First-principles data

Ag$_2$Au$_9$Ga$_4$ (P$\bar{3}$m1) / r2SCAN / mean imaginary part of the interband dielectric function from 800 to 2500 nm 37
YAu11Ga (C2/m) / r2SCAN / mean imaginary part of the interband dielectric function from 800 to 2500 nm 47
Y6SbP2Te3 (C2/m) / r²SCAN+rVV10 / mean imaginary part of the interband dielectric function from 800 to 2500 nm 14
AuHf$_2$Ni$_3$ (P4mm) / r2SCAN / mean imaginary part of the interband dielectric function from 800 to 2500 nm 18